Computed values

With EAM (force field), we obtain for CoNiCu (P3m1) (-0.75% biaxial strain in the (10-10) plane) a strain-induced change in total energy of 1.168 meV per atom and an avg. in-plane stress (+ = tension) of -2.229 GPa.
Calculations on Al$_{4}$As$_{3}$P (No. 156) with PBEsol yield a C$_{13}$ of 38.55 GPa, a C$_{33}$ of 152.6 GPa, a C$_{44}$ of 31.97 GPa, a Voigt-Reuss-Hill Poisson ratio ν$_{VRH}$ of 0.278, a Vickers hardness H$_{V}$ from an empirical formula of 5.949 GPa and a v$_{L}$ (polycrystal) of 6.151 km/s.
With PET-MAD-S 1.6 (machine-learned potential), we obtain for SiCO$_{4}$ (No. 4) (+0.8% (010) biaxial strain) a mean atomic volume of 10.7 Å³/atom.
Calculations on Ga$_{2}$NAs (No. 115) (shear strain of +0.75% between the [001] and [110] directions) with PBE yield a strain-induced change in total energy of 0.195 meV per atom and a shear stress τ of 0.493 GPa.
Calculations on Pt5Al3 (Pbam) (-2.4% biaxial strain in the (001) plane) with PBEsol yield a density of states within about 0.4 eV of the Fermi energy of 0.288 states/eV per atom, a strain-induced change in total energy of 15.25 meV per atom and an avg. in-plane stress (+ = tension) of -7.242 GPa.
With r2SCAN, we obtain for LaTaO4 (P-4m2) (remark: doubtful) a hole eff. mass (directional harmonic avg.) of 6.791 m_e.
Calculations on an isolated sheet of CuBr$_{2}$ with r2SCAN+rVV10 (remark: doubtful: it relaxed to a cell whose proportions differ from the given one's by over 8%) yield an E$_{vac}$ − E$_{CBM}$ of 5.98 eV.
Calculations on an isolated sheet of WMoTe$_{4}$ (biaxial strain ε$_{∥}$ = +0.8%) with PET-OMat-S (machine-learned potential) yield a strain-induced change in total energy of 1.558 meV per atom and an average in-plane stress (tensile positive) of 0.838 N/m.